Calculated properties

At the PBEsol level, rhombohedral ordered In0.4Al0.6P0.8As0.2 (space group R3m) shows a lowest zone-center optical phonon frequency (negative if imaginary) of 42.50 1/cm, a mean electronic dielectric constant ε_∞ of 9.537, a long-wavelength refractive index n_∞ averaged over polarisation directions of 3.088 and a refractive index difference n_e − n_o of 0.034.
According to PET-OMAD-S (machine-learned potential), trigonal TaNbN (space group P3m1) has a lowest zone-center optical phonon frequency (negative if imaginary) of 101.8 1/cm.
According to PET-OMat-S (machine-learned potential), tetragonal InBP2 (space group P-4m2) has a lowest zone-center optical phonon frequency (negative if imaginary) of 105.9 1/cm.
According to PBE, tetragonal SrTiO3 (space group I4/mcm) has a lowest zone-center optical phonon frequency (negative if imaginary) of -122.2 1/cm.